Computed values

gas-phase reaction Al(iPr)Cl2 → AlHCl2 + propene | r2SCAN-D4//PBE0-D3(BJ) (remark: the same calculation in ωB97M-V missed its lab check) | enthalpy of activation at 298 K (one step): 130.4 kJ mol⁻¹
acid hydrolysis of the Si–N bond in the silicon nitride cluster model Si(OH)3-NH2 by H3O⁺ in aqueous solution, 4 added explicit waters, c(etchant) = 1 mol/L, along the associative path | PBE0-D3(BJ)/SMD//B3LYP-D4 (remark: this method missed its lab check; the change with temperature is unreliable; ωB97M-V's Si-N barriers are far below those from measured etch rates) | base-10 logarithm of the per-bond Eyring rate in s⁻¹ at 80 °C and an etchant concentration of 1 mol L⁻¹: 9.0 | base-10 logarithm of the per-bond Eyring rate in s⁻¹ at 160 °C and an etchant concentration of 1 mol L⁻¹: 9.2
a-InGaZnO4 (cooling rate 3 K/ps), O atom (bonded to 1 In, 1 Ga and 2 Zn at 1.84 to 2.24 Å), melt-quench model no. 3, without defects | HSE06 on r2SCAN geometries (remark: such values missed their lab check; a learned potential made the glass) | ¹⁷O quadrupole coupling constant (C_Q): -2.97 MHz
transition state of the gas-phase ligand metathesis of TaBr5 with Si2H6 yielding TaHBr4 and SiH3SiH2Br, singlet reaction channel | ωB97X-D3(BJ) | magnitude of the imaginary vibrational frequency: 145 cm-1 | Ta–Si distance for the extra bond between the two reactants: 3.28 Å | Mayer bond order for the additional inter-reactant Ta-Si bond: 0.17 | net Hirshfeld charge on the first reactant moiety: 0.04 e
anatase TiO2 with 4 Ce for Ti in 8 formula units, one quasi-random cell, stress-free, space group P21, the ideal anatase cell's axes a ≤ b | LDA (remark: not checked against measurements; the anatase cell is probably only metastable; the anatase cell is partly reconstructed; functionals disagree on how polar it is; one mode may be slightly unstable; includes local shifts around the defects) | mean Ti polar displacement along the a axis: 0.152 Å | average Ti polar off-centering along b: 0.152 Å | mean polar displacement Δ_Ti along c: 0.000 Å | point-charge polarization with formal ionic charges: 4.2 μC/cm2
the reaction C2* → 2 C* on Co/Si-terminated CoSi2(110) | r2SCAN+rVV10//rev-vdW-DF2 (remark: the same calculation in rev-vdW-DF2 missed its lab check; the surface itself rearranges) | activation energy (E_a) relative to the adsorbed reactant state: 1.84 eV
single Ru atom adsorbed on a pseudomorphic Zn bilayer on Cu(111) | transition-state theory on r2SCAN+rVV10 (remark: not checked against measurements; the adatom is metastable, as it's lower once it enters or rearranges the surface; functionals disagree on its spin; the added element's arrangement is assumed) | single-path hopping rate in the most favourable direction at 25 °C: 1400 s⁻¹ | single-path hopping rate in the most favourable direction at 100 °C: 110000 s⁻¹ | single-path hopping rate in the most favourable direction at 250 °C: 1.7e+07 s⁻¹ | single-path hopping rate in the most favourable direction at 400 °C: 2.7e+08 s⁻¹
gaseous IrCl | r2SCAN-D4//PBE0-D3(BJ) (remark: spin-orbit coupling is treated only roughly) | broken-symmetry singlet–triplet energy difference, E(BS singlet) − E(triplet): 35.3 kJ mol⁻¹
the gas-phase reaction [TiF4]2 → 2 TiF4 | a collision-limit estimate on ωB97M-V//PBE0-D3(BJ) (remark: not checked against measurements; at the collision or kT/h limit) | common logarithm of an upper bound on the high-pressure-limit rate constant in s⁻¹ at 200 °C: 13.0 | common logarithm of an upper bound on the high-pressure-limit rate constant in s⁻¹ at 300 °C: 13.1
diamond cubic Si (Fd-3m), B on Si's site next to N on Si's site, charge -1, spin 1/2, about C3v symmetry, nucleus: Si with 4 Si at 2.35 to 2.36 Å, 3.42 Å from the atom with the most spin, mean of 3 alike | HSE (remark: sensitive to the k-mesh; the isotropic part lacks core polarization) | eigenvalue of A(²⁹Si) closest to zero: -50.5 MHz | ²⁹Si A-tensor principal component of second-largest magnitude: -53.1 MHz | ²⁹Si principal hyperfine coupling constant of largest magnitude: -60.6 MHz
amorphous SiO2 with a surface OH density of 4.1 nm⁻², Br atom (in Br2Hf; bonded to Hf; one of 2 alike) of the adsorbed product of the step O-H* + O-HfBr3* → (O)2HfBr2* + HBr (earlier: HfBr4 binds at O-H and loses Br as HBr), θ = 0.69 nm⁻² | r2SCAN on r2SCAN+rVV10 geometries (remark: one small patch, and a learned potential made the glass; the surface is metastable, as it has a lower form; the product may have lower forms) | Bader effective charge of bromine in the ground state: -0.58 e | net Bader charge of the core-ionized bromine atom, core-hole charge included: 0.15 e | ΔN_Bader of the adsorbate (core-hole state minus ground state, overestimates charge transfer): 0.17 | max–min spread in initial-state Br 3d5/2 chemical shifts among like atoms: 0.15 eV
CaSi2 (R-3m, rhombohedral), 0.2 at.% Si-rich | r2SCAN + transition-state theory with r2SCAN vibrations (remark: this method missed its lab check on diffusion in compounds; a lower path may exist) | Arrhenius activation energy of the basal-plane mass-transport diffusion coefficient of Ca (not the tracer coefficient) at 300 °C: 1.16 eV | log10[D_Ca (cm² s⁻¹)] for net mass transport, not tracer diffusion, at 100 °C, ⊥ c: -19.3 | log10[D_Ca (cm² s⁻¹)] for net mass transport, not tracer diffusion, at 300 °C, ⊥ c: -14.0 | log10[D_Ca (cm² s⁻¹)] for net mass transport, not tracer diffusion, at 400 °C, ⊥ c: -12.4 | frequency factor D_0 for net calcium transport perpendicular to the c axis (not tracer diffusion): 0.0002 cm²/s | V_a of basal-plane D_Ca (net-transport diffusivity, not tracer): -0.44 atomic volumes
Al(CH2CHCH2)(C2H5)2 adsorbed on Al/Ni-terminated NiAl(110) | detailed balance with unit sticking on rev-vdW-DF2 (remark: this method missed its lab check on binding energies) | log10 of the thermal desorption rate constant k_des in s⁻¹ at 200 °C: 3.1 | log10 of the thermal desorption rate constant k_des in s⁻¹ at 300 °C: 5.7 | log10 of the thermal desorption rate constant k_des in s⁻¹ at 400 °C: 7.6
bare monoclinic ZrO2(-111), ordered monolayer of the phosphonic acid C4H11O3P (R-PO(OH)2 → RPO3H* + H*, R = butyl, H* on a surface anion) | BEEF-vdW on rev-vdW-DF2 geometries (remark: not checked against measurements; a small difference, which magnifies errors; at one density or more, a proton has passed between the heads, so the equation gives their average form; at one density or more, protons moved, so the layer isn't quite the equation's product) | differential reaction energy per molecule from 2.25 to 4.51 molecules/nm² (negative = favorable): -1.3 eV
Ta(NH3)Cl3(ads) → Ta(NH2)Cl3(ads) + H(ads) on ε-TaN(10-11) (N termination) | rev-vdW-DF2 (remark: further bonds break past the saddle) | N-H bond length in the transition state (breaking bond): 1.26 Å | abs(ν_imag) at the TS, rigid slab: 1004 cm-1 | net adsorbate charge at the transition state from Bader analysis: -0.36 e | zero-point energy correction to the forward activation energy: -0.14 eV
amorphous In-Zn oxide (In:Zn = 1:1), O atom (neighbours Zn at 2.05 Å (which has 4 O), In at 2.13 Å (5 O), In at 2.13 Å (5 O), In at 2.14 Å (6 O); 2.67 Å from the defect) at an O vacancy (charge 0; the missing O was bonded to 3 In and 1 Zn; nearest metals Zn at 1.9 Å, In at 2.1 Å, In at 2.2 Å, In at 2.7 Å and Zn at 3.3 Å) | r²SCAN (remark: not checked against measurements; a learned potential made the glass; the structure isn't a minimum in HSE06; it may ionize in a larger cell; with the core hole its sign may differ) | initial-state contribution to the O 1s binding energy shift from the average over O atoms in the defect-free film: 0.31 eV | O 1s BE shift (initial state only, same atom, defective minus pristine): 0.38 eV
CHCHCHCHC* + O* → CCHCHCHC* + OH* on Co(0001) | harmonic transition-state theory on r2SCAN+rVV10//rev-vdW-DF2 (remark: the same calculation in rev-vdW-DF2 missed its lab check on barriers; its magnetic state may differ from rev-vdW-DF2's; the program warned about an electronic state) | log10 of the forward rate coefficient in s⁻¹ per surface site at 200 °C, for unit coverages of the reactants: 3.5 | log10 of the forward rate coefficient in s⁻¹ per surface site at 300 °C, for unit coverages of the reactants: 5.2 | log10 of the forward rate coefficient in s⁻¹ per surface site at 400 °C, for unit coverages of the reactants: 6.5 | log10 of the backward rate constant in site⁻¹ s⁻¹ at 300 °C and unit coverages: 3.1
polar orthorhombic (Pca21) ZrO2 with Gd on 6.25% of the cation sites and compensating vacancies on 1.56% of the O sites, clamped to the polar phase's (111) plane at +1% biaxial strain, in its own lowest orientation, one quasi-random Zr30Gd2O63 cell | r²SCAN (remark: not checked against measurements) | shortest edge length of the pseudo-cubic unit cell: 5.118 Å | pseudocubic lattice parameter b_pc, with a_pc ≤ b_pc ≤ c_pc: 5.163 Å | longest pseudocubic lattice parameter: 5.312 Å
near-interface Si vacancy in a pseudomorphic Si0.5Ge0.5/Si(001) heterostructure, Si side of interface 1, 2.0 Å in, site bound to 4 Si | HSE (remark: one site in one model; one charge is only metastable; a nearby site is lower; a lower state of another sort isn't counted; this method missed its lab check) | trap energy E_T − E_v in Si0.5Ge0.5 band-edge reference, vertical transition +2 → +1: -0.31 eV | E_relax after vertical transition (+2 → +1): 0.11 eV | mass-weighted distortion ΔQ (+2/+1): 3.1 amu^½ Å
gas-phase reaction Ti(nPr)Cl3 → TiHCl3 + propene | transition-state theory on ωB97M(2)//PBE0-D3(BJ) (remark: not checked against measurements; the saddle lies below the separated products) | log10 of the high-pressure-limit rate constant in s⁻¹ at 200 °C: -1.3 | log10 of the high-pressure-limit rate constant in s⁻¹ at 300 °C: 1.3 | log10 of the high-pressure-limit rate constant in s⁻¹ at 400 °C: 3.1
reaction MoH2(EtCp)2* + O* → MoH2(EtCp)* + cyclo[C(CH2CH3)(O)CHCHCHCH]* on Mo(110) | rev-vdW-DF2 (remark: this method missed its lab check; the saddle is only one stage's, and another may be higher; the barrier may be too low, as DFT didn't follow the whole path; DFT didn't follow the whole path) | barrier height from the separately adsorbed reactants: 1.97 eV
carbon adatom layer on the silicon-terminated Mo5Si3(110) surface, A = 1.01 nm² | rev-vdW-DF2 (remark: not checked against measurements; the surface itself rearranges; lies above a mixture of thinner and denser layers in rev-vdW-DF2) | adsorbate formation energy averaged over the layer, 6.0 nm⁻², with chemical potentials set by CH4(g) and H2(g): 2.30 eV
the gas-phase reaction AlMe2Cl(PMe3) → AlMe2Cl + PMe3 | a collision-limit estimate on ωB97M(2)//PBE0-D3(BJ) (remark: not checked against measurements) | common logarithm of an upper bound on the high-pressure-limit rate constant in s⁻¹ at 200 °C: 7.2 | common logarithm of an upper bound on the high-pressure-limit rate constant in s⁻¹ at 300 °C: 9.1 | common logarithm of an upper bound on the high-pressure-limit rate constant in s⁻¹ at 400 °C: 10.5
dissociative ionization of gas-phase CoBr3 by electron impact to give CoBr2⁺ + Br + 2e⁻ | r2SCAN-D4//ωB97X-D3(BJ) (remark: not checked against measurements; a ground state's spin is unsure) | thermodynamic threshold energy at 0 K: 11.63 eV